{"formula": "GaN(10-10), with one OH on each top Ga and one H on each top N, after replacing 4.1 OH per nm² by F", "case": "removal of one surface atom as GaF3(g), 0.99 nm² cell", "xc": "HSE06//r2SCAN+rVV10", "remark": "not checked against measurements; an upper bound", "energy cost of removal at the easiest site found, with any ligands abstracted from the surface [eV]": 6.25}
{"formula": "Mo(100) + 15.2 Br/nm² (adsorbed on the bare surface)", "case": "removal of one surface atom as MoBr4(g), lateral cell area of 0.79 nm²", "xc": "RPBE//r2SCAN+rVV10", "remark": "not checked against measurements; a rebuilt layer, which a real surface needn't reach; an upper bound; its electronic state is in doubt; r2SCAN+rVV10's magnetism here may be an artefact", "energy cost of removal at the easiest site found, with any ligands abstracted from the surface [eV]": -0.50}
{"formula": "initially clean TiO2-terminated tetragonal SrTiO3(001) slab with 9.9 HF per square nanometre adsorbed", "case": "removal of one surface atom as TiF4(g), lateral cell area of 1.21 nm²", "xc": "r2SCAN+rVV10", "remark": "not checked against measurements; a rebuilt layer, which a real surface needn't reach; an upper bound", "energy cost of removal at the easiest site found, with any ligands abstracted from the surface [eV]": 4.48}
{"formula": "initially bare 4H-SiC(11-20) after adsorption of 7.5 H per nm²", "case": "removal of one surface atom as SiH(g), lateral cell area of 1.07 nm²", "xc": "rev-vdW-DF2//r2SCAN+rVV10", "remark": "not checked against measurements; an upper bound", "energy cost of removal at the easiest site found, with any ligands abstracted from the surface [eV]": 7.85}
{"formula": "I/Ge(100), coverage 4.7 I nm⁻², adsorbed on the clean p(2×2) buckled-dimer reconstruction", "case": "removal of one surface atom as GeI4(g), lateral cell area of 1.28 nm²", "xc": "rev-vdW-DF2//r2SCAN+rVV10", "remark": "not checked against measurements; an upper bound", "energy cost of removal at the easiest site found, with any ligands abstracted from the surface [eV]": 4.56}
{"formula": "initially bare monoclinic WO3 (001) surface at a HBr coverage of 3.7 nm⁻²", "case": "removal of one surface atom as WO2Br2(g), lateral cell area of 1.08 nm²", "xc": "RPBE//r2SCAN+rVV10", "remark": "not checked against measurements; an upper bound", "energy cost of removal at the easiest site found, with any ligands abstracted from the surface [eV]": 0.63}
{"formula": "diamond(100)-(2×1), with one H on each dimer atom, after adsorbing 15.8 O per nm²", "case": "removal of one surface atom as C(g), lateral cell area of 1.01 nm²", "xc": "HSE06//r2SCAN+rVV10", "remark": "not checked against measurements; an upper bound", "energy cost of removal at the easiest site found, with any ligands abstracted from the surface [eV]": 9.87}
{"formula": "Si(111) terminated with 1 ML H (one per top Si atom) and loaded with 1.7 HCl/nm²", "case": "removal of one surface atom as SiHCl2(g), lateral cell area of 1.15 nm²", "xc": "RPBE//r2SCAN+rVV10", "remark": "not checked against measurements; a rebuilt layer, which a real surface needn't reach; an upper bound", "energy cost of removal at the easiest site found, with any ligands abstracted from the surface [eV]": 2.31}
{"formula": "ZrN(100) slab, initially bare, with F surface coverage of 9.5 atoms per square nanometre", "case": "removal of one surface atom as NF3(g), lateral cell area of 0.84 nm²", "xc": "r2SCAN+rVV10", "remark": "not checked against measurements; a rebuilt layer, which a real surface needn't reach; an upper bound; its electronic state is in doubt", "energy cost of removal at the easiest site found, with any ligands abstracted from the surface [eV]": 16.54}
{"formula": "asymmetric-dimer Si0.5Ge0.5(100)-p(2×2) dosed from the pristine state to 13.1 adsorbed F per nm²", "case": "removal of one surface atom as GeF4(g), lateral cell area of 1.23 nm²", "xc": "RPBE//r2SCAN+rVV10", "remark": "not checked against measurements; a rebuilt layer, which a real surface needn't reach; an upper bound; one random arrangement of the alloy", "energy cost of removal at the easiest site found, with any ligands abstracted from the surface [eV]": 5.02}
{"formula": "HF-covered hexagonal La2O3(0001) (1.7 HF per nm², starting from the bare surface)", "case": "removal of one surface atom as H2O(g), lateral cell area of 1.20 nm²", "xc": "r2SCAN+rVV10", "remark": "not checked against measurements; a rebuilt layer, which a real surface needn't reach; an upper bound", "energy cost of removal at the easiest site found, with any ligands abstracted from the surface [eV]": 1.41}
{"formula": "Cu(100) + 3.9 F/nm² (adsorbed on the bare surface)", "case": "removal of one surface atom as Cu(g), lateral cell area of 1.01 nm²", "xc": "r2SCAN+rVV10", "remark": "not checked against measurements; an upper bound", "energy cost of removal at the easiest site found, with any ligands abstracted from the surface [eV]": 4.23}
{"formula": "F-substituted AlN(0001) (1.0 N per nm² → 3 F each, F/Al_top = 3/4)", "case": "removal of one surface atom as AlF3(g), lateral cell area of 1.00 nm²", "xc": "HSE06//r2SCAN+rVV10", "remark": "not checked against measurements; a rebuilt layer, which a real surface needn't reach; an upper bound; the polar slab has an unscreened field", "energy cost of removal at the easiest site found, with any ligands abstracted from the surface [eV]": 4.40}
{"formula": "W(100) + 10.0 F/nm² (adsorbed on the bare surface)", "case": "removal of one surface atom as WF6(g), lateral cell area of 0.80 nm²", "xc": "rev-vdW-DF2//r2SCAN+rVV10", "remark": "not checked against measurements; an upper bound; r2SCAN+rVV10's magnetism here may be an artefact", "energy cost of removal at the easiest site found, with any ligands abstracted from the surface [eV]": 8.00}
{"formula": "reconstructed clean C54-TiSi2(001) after adsorption of 5.1 S per nm²", "case": "removal of one surface atom as SiS(g), lateral cell area of 1.57 nm²", "xc": "r2SCAN+rVV10", "remark": "not checked against measurements; a rebuilt layer, which a real surface needn't reach; an upper bound", "energy cost of removal at the easiest site found, with any ligands abstracted from the surface [eV]": 4.73}
{"formula": "In0.5Ga0.5As(110) slab, initially bare, with Cl surface coverage of 4.1 atoms per square nanometre", "case": "removal of one surface atom as InCl(g), lateral cell area of 1.46 nm²", "xc": "rev-vdW-DF2//r2SCAN+rVV10", "remark": "not checked against measurements; a rebuilt layer, which a real surface needn't reach; an upper bound; the alloy is an ordered stand-in", "energy cost of removal at the easiest site found, with any ligands abstracted from the surface [eV]": 2.07}
{"formula": "rearranged, otherwise clean β-Si3N4(0001) slab with HF adsorbed at an areal density of 4.7 nm⁻²", "case": "removal of one surface atom as SiF4(g), lateral cell area of 1.50 nm²", "xc": "rev-vdW-DF2//r2SCAN+rVV10", "remark": "not checked against measurements; a rebuilt layer, which a real surface needn't reach; an upper bound", "energy cost of removal at the easiest site found, with any ligands abstracted from the surface [eV]": 8.65}
{"formula": "Ir(100) + 3.4 F/nm² (adsorbed on the bare surface)", "case": "removal of one surface atom as Ir(g), lateral cell area of 1.18 nm²", "xc": "rev-vdW-DF2//r2SCAN+rVV10", "remark": "not checked against measurements; an upper bound", "energy cost of removal at the easiest site found, with any ligands abstracted from the surface [eV]": 8.19}
{"formula": "F-terminated bixbyite Y2O3(111) (fluorinated, 3.1 bridging F nm⁻²) with an additional 0.5 HF nm⁻² adsorbed", "case": "removal of one surface atom as YF3(g), lateral cell area of 1.94 nm²", "xc": "rev-vdW-DF2//r2SCAN+rVV10", "remark": "not checked against measurements; an upper bound", "energy cost of removal at the easiest site found, with any ligands abstracted from the surface [eV]": 7.66}
{"formula": "HBr/Cu2O(111) (7.3 molecules nm⁻² adsorbed on the clean surface)", "case": "removal of one surface atom as CuBr(g), lateral cell area of 1.24 nm²", "xc": "HSE06//r2SCAN+rVV10", "remark": "not checked against measurements; a rebuilt layer, which a real surface needn't reach; an upper bound", "energy cost of removal at the easiest site found, with any ligands abstracted from the surface [eV]": 1.40}
{"formula": "NbN(100) slab, initially bare, with H surface coverage of 20.6 atoms per square nanometre", "case": "removal of one surface atom as NH3(g), lateral cell area of 0.78 nm²", "xc": "rev-vdW-DF2//r2SCAN+rVV10", "remark": "not checked against measurements; a rebuilt layer, which a real surface needn't reach; an upper bound", "energy cost of removal at the easiest site found, with any ligands abstracted from the surface [eV]": 1.04}
{"formula": "Ta(110) + 13.0 O/nm² (adsorbed on the bare surface)", "case": "removal of one surface atom as TaO2(g), lateral cell area of 0.92 nm²", "xc": "rev-vdW-DF2//r2SCAN+rVV10", "remark": "not checked against measurements; an upper bound", "energy cost of removal at the easiest site found, with any ligands abstracted from the surface [eV]": 7.51}
{"formula": "initially bare Ru(0001), after adsorbing 11.9 I per nm²", "case": "removal of one surface atom as RuI2(g), 0.76 nm² cell", "xc": "rev-vdW-DF2//r2SCAN+rVV10", "remark": "not checked against measurements; a rebuilt layer, which a real surface needn't reach; an upper bound", "energy cost of removal at the easiest site found, with any ligands abstracted from the surface [eV]": 3.08}
{"formula": "Pd(100) + 13.2 Cl/nm² (adsorbed on the bare surface)", "case": "removal of one surface atom as Pd(g), lateral cell area of 1.21 nm²", "xc": "rev-vdW-DF2//r2SCAN+rVV10", "remark": "not checked against measurements; a rebuilt layer, which a real surface needn't reach; an upper bound; its electronic state is in doubt; r2SCAN+rVV10's magnetism here may be an artefact", "energy cost of removal at the easiest site found, with any ligands abstracted from the surface [eV]": 4.11}